Simulation summary

GGA-PBE gives Ni₃PtSi₄ (Pm, #6) (uniaxial strain ∥ [010]: -1.5%) a density of states within about 0.2 eV of the Fermi level of 0.316 states/eV per atom, an energy relative to the unstrained cell of 0.885 meV/atom and a uniaxial stress, positive in tension of -1.461 GPa.
GGA-PBE gives Ni₄O₅Zn (Immm, #71) ((001) in-plane biaxial strain of +3%) (remark: doubtful) a density of states within about 0.2 eV of the Fermi level of 0.280 states/eV per atom, a spin polarisation near the Fermi level of 5.74 % and an energy relative to the unstrained cell of 12.73 meV/atom.
GGA-PBE predicts that a sheet of TaNbMo2Se8 (-0.75% uniaxial strain in its plane, at right angles to a shortest lattice vector) has a density of states within about 0.2 eV of the Fermi level of 0.608 states/eV per atom, an energy relative to the unstrained cell of 0.545 meV/atom and a uniaxial stress, positive in tension of -0.662 N/m.
SCAN gives Al₂Mg (Fd3̄m, #227) ((001) in-plane biaxial strain of -0.75%) a density of states within about 0.2 eV of the Fermi level of 0.328 states/eV per atom, an energy relative to the unstrained cell of 0.595 meV/atom and a mean in-plane stress, positive in tension of -0.762 GPa.